First-principles data

rev-vdW-DF2//r²SCAN+rVV10 predicts that the etch step CHF3(g) → CHF2 (on 1 Si) + F (on 1 Si) (CHF3 breaking its C-F bond) on clean Si(100)-p(2×2) with buckled dimers (1.18 nm² cell) (remark: not checked against measurements) has a binding energy of the reactant on the surface before reaction (negative if bound) of -0.23 eV and a reaction energy referenced to the separated reactants of -2.50 eV.

HSE06-D3(BJ)//r²SCAN+rVV10 with a ωB97M-V cluster correction predicts that the etch step (*O)Si(OH)3 + H3PO4(g) → *OH + Si(OH)3(OPO(OH)2)(g) (H3PO4 breaking the last Si-O back bond; once the site has reacted with 1 H2O) on (0001)-oriented α-quartz (SiO2) with 9.7 × 10¹⁴ geminal surface hydroxyls per cm² (1.44 nm² cell) (remark: not checked against measurements) has an initial-state adsorption energy Ead (negative for binding) of -1.15 eV, an E(separated products) − E(separated reactants) of 0.56 eV, an E(adsorbed products) − E(separated reactants) of -0.89 eV and a desorption energy of the gas-phase product of 1.45 eV.